| Compound | Space group | Method | Atomic volume [Å³/atom] |
|---|---|---|---|
| MgLaAgIn | F4̄3m | r2SCAN+SOC | 24.9 |